First-principles data

| formula | symmetry | functional | result |
|---|---|---|---|
| WO(AsO4) | C2/c, No. 15 | r2SCAN+U | largest on-site spin moment (sphere-integrated) 0.43 μ_B; average spin splitting in the highest 1 eV of occupied states 0.175 eV; splitting between spin-up and spin-down bands averaged over the bottom 1 eV of empty states 0.027 eV |
| Ni2HfGe | P63/mmc, No. 194 | r2SCAN | avg. Bader vol. (Ni) 13.5 Å3; avg. Bader vol. (Hf) 13.1 Å3; avg. Bader vol. (Ge) 15.9 Å3 |